Mn3RhTe8 (space group R-3m) by r2SCAN+rVV10 -> n(Mn 3d) per atom summed over filled states 5.5, manganese 3d band centre (filled states only, Fermi level at zero) -3.37 eV, n(Rh 4d) per atom summed over filled states 8.3, rhodium 4d band centre (filled states only, Fermi level at zero) -2.73 eV, n(Te 5s) per atom summed over filled states 1.9, tellurium 5s band centre (filled states only, Fermi level at zero) -11.34 eV
Li2Pd4HgPb (space group R-3m) by r2SCAN -> volume 16 Å³ per atom